crystal  case  functional  remark  result
HfO₂(-111) (monoclinic, clean surface)  F atom (bonded to C; one of 5 alike) of intact adsorbed hexafluoroacetylacetone (enol), at a coverage of 0.76/nm²  HSE06 ΔSCF on r2SCAN+rVV10 geometries  not checked against measurements; at best metastable, as a reacted form is lower  ΔEB(F 1s) vs. F bonded to C in gas-phase Hhfac, mean of 5 alike atoms -1.10 eV
clean rutile TiO₂(110) surface  F atom (in C5HF6O2; bonded to C; one of 6 alike) of reacted hexafluoroacetylacetone (enol) (split into C5HF6O2 (on Ti) and H (on O)), at a coverage of 0.87/nm²  PBEsol ΔSCF on r2SCAN+rVV10 geometries  not checked against measurements; other products may be lower  ΔEB(F 1s) vs. F bonded to C in gas-phase Hhfac, mean of 6 alike atoms -0.88 eV